Calculated properties

At the r2SCAN+D3(BJ) level, TiMo3S2Se6 in P3m1 shows a mean density of states in a window of roughly ±0.4 eV centred on EF of 0.129 states/eV per atom.

According to r2SCAN+rVV10, Ta2Sn3S6Se4 in No. 156 has a mean density of states in a window of roughly ±0.4 eV centred on EF of 0.268 states/eV per atom.

At the rVV10 level, HfTaTeSSe2 in No. 6 (-1.2% biaxial strain parallel to (001)) shows a mean density of states in a window of roughly ±0.4 eV centred on EF of 0.457 states/eV per atom, an E_strained − E_unstrained of 2.942 meV atom⁻¹ and an average of the two in-plane principal stresses (tension taken as positive) of -1.650 GPa.

According to DFT-r2SCAN, Sc6Ru3Au2 in No. 71 has a mean density of states in a window of roughly ±0.4 eV centred on EF of 0.482 states/eV per atom.